First-principles data

| Crystal | Space group | System | Theory | Surface energy σ [J m-2] |
|---|---|---|---|---|
| IrCo2Ga(110) surface | F-43m | 8.2-Å-thick slab | PBEsol | 2.1 |